DFT results

Within PBEsol, NbFe4Rh [F-43m] (↑↑ spin arrangement) is found to have a density of states within about 0.2 eV of the Fermi level of 1.176 states/eV per atom, a spin polarisation near the Fermi level of -3.43 % and a largest spin moment on one atom of 1.586 μB.

Within PBEsol, Al5SeP4 [R-3m] is found to have a density of states within about 0.2 eV of the Fermi level of 0.158 states/eV per atom.

Within LDA, In7Te [Fm-3m] (uniaxially strained by -0.8% along [111]) (remark: doubtful: the k-mesh, or the interpolation on it, may be too coarse) is found to have a density of states within about 0.2 eV of the Fermi level of 0.378 states/eV per atom.

Within PBEsol, Zr6O2N [P-31m] is found to have a density of states within about 0.2 eV of the Fermi level of 0.549 states/eV per atom, a shear modulus (Hill average) of 87.99 GPa, a Young's modulus (Hill average) of 225.3 GPa, an elastic constant C11 of 321.9 GPa, an elastic constant C12 of 87.20 GPa and an elastic constant C13 of 99.46 GPa.

LaIrSbO6 [P312] (using the LaTaSbO6 cell parameters) was studied in vdW-DF-C09, where its density of states within about 0.2 eV of the Fermi level equals 0.619 states/eV per atom, its spin polarisation near the Fermi level equals -53.61 % and its largest spin moment on one atom equals 0.506 μB.

Within PBEsol, Ta4ZnSnC2 [P-6m2] (using the Ta4ZnGaC2 cell parameters) is found to have a density of states within about 0.2 eV of the Fermi level of 0.494 states/eV per atom.

FeNiPt6 [I4/mmm] was studied in rMS-RPBEl, where its density of states within about 0.2 eV of the Fermi level equals 0.791 states/eV per atom, its spin polarisation near the Fermi level equals -9.58 % and its largest spin moment on one atom equals 3.339 μB.

In3BN3Sb [P3m1] was studied in HSEsol, where its density of states within about 0.2 eV of the Fermi level equals 0.111 states/eV per atom.

TiTaCo4Ni2 [Pmm2] (on the lattice of TiTaCo4Pt2) was studied in LDA, where its density of states within about 0.2 eV of the Fermi level equals 0.934 states/eV per atom, its spin polarisation near the Fermi level equals -50.90 %, its largest spin moment on one atom equals 0.944 μB, its magnetocrystalline anisotropy (positive for an easy axis) equals -0.009 meV/atom, its magnetocrystalline anisotropy per volume (positive for an easy axis) equals -0.112 MJ/m³ and its orbital moment of the most magnetic element equals 0.037 μB.

Within HSE06, La4ZrN5 [I4/m] is found to have a density of states within about 0.2 eV of the Fermi level of 0.159 states/eV per atom.

Within optB88-vdW, Cr2NbWN4 [P3m1] is found to have a density of states within about 0.2 eV of the Fermi level of 0.404 states/eV per atom.

Within PBEsol, Sc4PdPt3 [R-3m] is found to have a density of states within about 0.2 eV of the Fermi level of 0.636 states/eV per atom.

Within LDA, Bi2Te3-type indium(III) telluride (external pressure of 0.5 GPa) is found to have a density of states within about 0.2 eV of the Fermi level of 0.309 states/eV per atom.

Within r²SCAN, Ti2CrIr2CuGa2 [P-4m2] (under uniaxial strain of +1.5% in the [100] direction, other dimensions fixed) is found to have a density of states within about 0.2 eV of the Fermi level of 0.420 states/eV per atom, a spin polarisation near the Fermi level of -24.63 % and a largest spin moment on one atom of 2.088 μB.

Cu5Zn4Al [P4/mmm] was studied in r²SCAN, where its density of states within about 0.2 eV of the Fermi level equals 0.220 states/eV per atom.

Nb4PbC2 [R-3m] (using the Nb4GaC2 cell parameters) was studied in r²SCAN, where its density of states within about 0.2 eV of the Fermi level equals 0.588 states/eV per atom.

ZrHfCu [I4mm] was studied in optB86b-vdW, where its density of states within about 0.2 eV of the Fermi level equals 0.563 states/eV per atom and its mean Fermi velocity equals 3.869 10⁵ m/s.

Within PBEsol, Au4Ni3 [Cm] (on the lattice of Rh4Ni3) is found to have a density of states within about 0.2 eV of the Fermi level of 1.180 states/eV per atom.

Within HSE06, TaPt7 [Fm-3m] is found to have a density of states within about 0.2 eV of the Fermi level of 0.726 states/eV per atom.

nickeline (nickel arsenide) [P6_3/mmc] was studied in r²SCAN, where its density of states within about 0.2 eV of the Fermi level equals 0.494 states/eV per atom and its mean Fermi velocity equals 6.023 10⁵ m/s.

Within HSE06+D3(BJ), TaPt2S3Se3 [P3m1] is found to have a density of states within about 0.2 eV of the Fermi level of 0.178 states/eV per atom.

MnPdSeS3 [Cm] (using the MnNiSeS3 cell parameters) was studied in LDA, where its density of states within about 0.2 eV of the Fermi level equals 0.445 states/eV per atom, its spin polarisation near the Fermi level equals -27.41 % and its largest spin moment on one atom equals 2.453 μB.

HfCr2TiN2 [Pm] was studied in r²SCAN (remark: doubtful), where its density of states within about 0.2 eV of the Fermi level equals 0.353 states/eV per atom, its spin polarisation near the Fermi level equals -14.38 % and its largest spin moment on one atom equals 1.742 μB.

Ta2TiMoSi4 [Pmm2] was studied in HISS, where its density of states within about 0.2 eV of the Fermi level equals 0.296 states/eV per atom.

Within AM05, FeB-type titanium monoboride (uniaxially strained by +4.5% along [100]) is found to have a density of states within about 0.2 eV of the Fermi level of 0.516 states/eV per atom.

Within AM05, Sc3Pd2In4 [P-6] is found to have a density of states within about 0.2 eV of the Fermi level of 0.390 states/eV per atom.

AlGa3AsSb3 [P3m1] was studied in PBEsol, where its density of states within about 0.2 eV of the Fermi level equals 0.035 states/eV per atom.

Sn3Se4 [C2/m] ((001) biaxial strain, ε = -3%) was studied in OFR2, where its density of states within about 0.2 eV of the Fermi level equals 0.367 states/eV per atom.

Within HSE06, Mo2CrTaN4 [P-3m1] is found to have a density of states within about 0.2 eV of the Fermi level of 0.263 states/eV per atom, a shear modulus (Hill average) of 240.2 GPa, a Young's modulus (Hill average) of 586.8 GPa, an elastic constant C11 of 652.1 GPa, an elastic constant C12 of 212.8 GPa and an elastic constant C13 of 160.4 GPa.

Within HSE06, Ru2AgCu3 [Amm2] (uniaxially strained by +3% along [001]) is found to have a density of states within about 0.2 eV of the Fermi level of 0.601 states/eV per atom, an energy relative to the unstrained cell of 4.861 meV/atom and a uniaxial stress, positive in tension of 3.676 GPa.

Within HSE12+SOC, ZrTa3Pt2Ge4 [Cm] (uniaxially strained by +1% along [001]) is found to have a density of states within about 0.2 eV of the Fermi level of 0.262 states/eV per atom.

Within r²SCAN+rVV10, Ti2Ni7 [Fmmm] is found to have a density of states within about 0.2 eV of the Fermi level of 0.947 states/eV per atom.